| crystal | symmetry | method | result |
|---|---|---|---|
| Ta9NbO25 | I-4 | r2SCAN shifted to the HSE06 gap | refractive index at long wavelengths 2.08; electronic permittivity 4.33; refractive index at 589 nm 2.14; birefringence at long wavelengths 0.066; birefringence at 589 nm 0.073; Abbe number 27 |
| PbBiS2F | P4/nmm | r2SCAN+rVV10 shifted to the HSE06 gap | refractive index at long wavelengths 3.45; electronic permittivity 11.9; refractive index at 589 nm 4.59; birefringence at long wavelengths 0.879; birefringence at 589 nm 1.770; onset of direct absorption at 1 per μm 1.47 eV |
| tetragonal TaO(AsO<sub>4</sub>) | No. 85 | r2SCAN shifted to the HSE06 gap | refractive index at long wavelengths 1.94; electronic permittivity 3.78; refractive index at 589 nm 1.98; birefringence at long wavelengths 0.091; birefringence at 589 nm 0.102; Abbe number 37 |
| CaSn4Te5 | Immm | r2SCAN+rVV10 shifted to the HSE06 gap | refractive index at long wavelengths 5.30; electronic permittivity 28.1; refractive index at 589 nm 3.60; birefringence at long wavelengths 0.825; birefringence at 589 nm 1.046; onset of direct absorption at 1 per μm 0.77 eV |
| monoclinic Mg<sub>2</sub>MnTiN<sub>4</sub> | No. 10 | r2SCAN shifted to the HSE06 gap | refractive index at long wavelengths 3.07; electronic permittivity 9.44; refractive index at 589 nm 3.59; birefringence at long wavelengths 0.493; birefringence at 589 nm 0.875; onset of direct absorption at 1 per μm 2.29 eV |
| monoclinic Ca<sub>2</sub>MgBr<sub>6</sub> | No. 12 | r2SCAN+rVV10 shifted to the HSE06 gap | refractive index at long wavelengths 1.80; electronic permittivity 3.23; refractive index at 589 nm 1.83; birefringence at long wavelengths 0.034; birefringence at 589 nm 0.037; Abbe number 35 |
| Ca2CrNbO6 | Fm-3m | r2SCAN+U shifted to the HSE06 gap | refractive index at long wavelengths 2.17; electronic permittivity 4.72; refractive index at 589 nm 2.24; Abbe number 22; onset of direct absorption at 1 per μm 4.24 eV; calculated onset above band gap 1.15 eV |
| monoclinic C<sub>4</sub>H<sub>6</sub>DyFO<sub>6</sub> | No. 12 | r2SCAN+rVV10 shifted to the HSE06 gap | refractive index at long wavelengths 1.61; electronic permittivity 2.60; refractive index at 589 nm 1.63; birefringence at long wavelengths 0.147; birefringence at 589 nm 0.154; Abbe number 64 |
| tetragonal KTlH<sub>2</sub>Cl<sub>4</sub> | No. 97 | r2SCAN shifted to the HSE06 gap + spin-orbit coupling | refractive index at long wavelengths 1.79; electronic permittivity 3.21; refractive index at 589 nm 1.83; birefringence at long wavelengths 0.092; birefringence at 589 nm 0.095; Abbe number 27 |
| trigonal RbAg<sub>2</sub>SbS<sub>4</sub> | No. 154 | r2SCAN+rVV10 shifted to the HSE06 gap | refractive index at long wavelengths 2.41; electronic permittivity 5.79; refractive index at 589 nm 2.69; birefringence at long wavelengths 0.023; birefringence at 589 nm 0.052; onset of direct absorption at 1 per μm 1.90 eV |
| Li2Tl(CO3)(PO4) | P21/m | r2SCAN shifted to the HSE06 gap | refractive index at long wavelengths 1.71; electronic permittivity 2.92; refractive index at 589 nm 1.74; birefringence at long wavelengths 0.100; birefringence at 589 nm 0.107; Abbe number 31 |
| orthorhombic K<sub>2</sub>PtTeSe | No. 44 | r2SCAN+rVV10 shifted to the HSE06 gap | refractive index at long wavelengths 2.48; electronic permittivity 6.16; refractive index at 589 nm 2.78; birefringence at long wavelengths 0.773; birefringence at 589 nm 1.118; onset of direct absorption at 1 per μm 2.58 eV |
| trigonal RhAsCl<sub>2</sub> | No. 156 | r2SCAN+rVV10 shifted to the HSE06 gap | refractive index at long wavelengths 2.60; electronic permittivity 6.75; refractive index at 589 nm 2.84; birefringence at long wavelengths 0.180; birefringence at 589 nm 0.316; onset of direct absorption at 1 per μm 2.87 eV |
| orthorhombic NdTiO<sub>3</sub> | No. 62 | r2SCAN+U shifted to the HSE06 gap | refractive index at long wavelengths 2.25; electronic permittivity 5.07; refractive index at 589 nm 2.48; birefringence at long wavelengths 0.063; birefringence at 589 nm 0.181; onset of direct absorption at 1 per μm 2.29 eV |
| monoclinic C<sub>10</sub>H<sub>10</sub>N<sub>12</sub>NiO<sub>2</sub> | No. 14 | r2SCAN+rVV10 shifted to the HSE06 gap | refractive index at long wavelengths 1.80; electronic permittivity 3.25; refractive index at 589 nm 1.85; birefringence at long wavelengths 0.471; birefringence at 589 nm 0.521; Abbe number 25 |
| monoclinic K<sub>2</sub>SiS<sub>3</sub> | No. 12 | r2SCAN+rVV10 shifted to the HSE06 gap | refractive index at long wavelengths 1.91; electronic permittivity 3.66; refractive index at 589 nm 1.96; birefringence at long wavelengths 0.087; birefringence at 589 nm 0.101; Abbe number 25 |
| monoclinic PbBAsS<sub>4</sub> | No. 4 | r2SCAN+rVV10 shifted to the HSE06 gap | refractive index at long wavelengths 2.70; electronic permittivity 7.27; refractive index at 589 nm 2.95; birefringence at long wavelengths 0.391; birefringence at 589 nm 0.575; Abbe number 7.3 |
| RbNaRuO3 | C2/c | r2SCAN shifted to the HSE06 gap | refractive index at long wavelengths 2.07; electronic permittivity 4.28; refractive index at 589 nm 2.22; birefringence at long wavelengths 0.398; birefringence at 589 nm 0.574; onset of direct absorption at 1 per μm 2.48 eV |
| tetragonal MgInGaSe<sub>4</sub> | No. 82 | r2SCAN+rVV10 shifted to the HSE06 gap | refractive index at long wavelengths 2.43; electronic permittivity 5.90; refractive index at 589 nm 2.61; birefringence at long wavelengths 0.001; birefringence at 589 nm 0.011; onset of direct absorption at 1 per μm 2.70 eV |
| Li2PbThSe4 | P2/m | r2SCAN+rVV10 shifted to the HSE06 gap | refractive index at long wavelengths 2.74; electronic permittivity 7.53; refractive index at 589 nm 3.02; birefringence at long wavelengths 0.162; birefringence at 589 nm 0.216; onset of direct absorption at 1 per μm 2.79 eV |
| tetragonal PmBiO<sub>2</sub>Br<sub>2</sub> | No. 99 | r2SCAN+rVV10 shifted to the HSE06 gap | refractive index at long wavelengths 2.28; electronic permittivity 5.19; refractive index at 589 nm 2.36; birefringence at long wavelengths 0.114; birefringence at 589 nm 0.126; Abbe number 20 |
| Cs2RbInCl4 | P2/m | r2SCAN+rVV10 shifted to the HSE06 gap | refractive index at long wavelengths 1.72; electronic permittivity 2.95; refractive index at 589 nm 1.76; birefringence at long wavelengths 0.004; birefringence at 589 nm 0.004; Abbe number 24 |
| tetragonal Tl<sub>2</sub>BeGeTe<sub>4</sub> | No. 121 | r2SCAN+rVV10 shifted to the HSE06 gap | refractive index at long wavelengths 3.49; electronic permittivity 12.2; refractive index at 589 nm 4.20; birefringence at long wavelengths 0.209; birefringence at 589 nm 1.083; onset of direct absorption at 1 per μm 1.23 eV |
| MnF4 | P42/mnm | r2SCAN+U+rVV10 shifted to the HSE06 gap | refractive index at long wavelengths 1.74; electronic permittivity 3.02; refractive index at 589 nm 1.78; birefringence at long wavelengths 0.140; birefringence at 589 nm 0.150; Abbe number 26 |